r2SCAN+rVV10 gives a free-standing (111) film of 6 cation layers cut from monoclinic (P21/c) Hf0.5Zr0.5O2 (Hf and Zr in alternate planes, bare, doped with 1 La for Hf and 1 interstitial H per 49 Å² cell, dopants in the middle layers) (remark: not checked against measurements) a solution energy (taking up hexagonal La2O3 and H2O and giving off monoclinic HfO2) of 0.799 eV per La and a magnitude of the change on doping in the vacuum-level step of 0.06 eV.
r2SCAN on r2SCAN+rVV10 geometries gives a free-standing (111) film of 6 cation layers cut from polar orthorhombic (Pca21) ZrO2 (polar axis c, 1×2 cell, with 2 × (OH⁻ added on the positive face and H⁺ added on the negative face), doped with 2 La for Zr and 1 O vacancy per 92 Å² cell, dopants in the outermost cation layer at the polarization's positive face) (remark: not checked against measurements) a solution energy (taking up hexagonal La2O3 and giving off monoclinic ZrO2) of -1.438 eV per La.
PBEsol on r2SCAN+rVV10 geometries gives a free-standing (001) film of 6 cation layers cut from antipolar orthorhombic (Pbca) HfO2 (indexed on a 10.0 × 5.2 × 5.0 Å cell, bare, doped with 1 La for Hf and 1 interstitial H per 52 Å² cell, dopants in the middle layers) (remark: not checked against measurements; includes a rearrangement of a face) a solution energy (taking up hexagonal La2O3 and H2O and giving off monoclinic HfO2) of 0.346 eV per La and a magnitude of the change on doping in the vacuum-level step of 0.89 eV.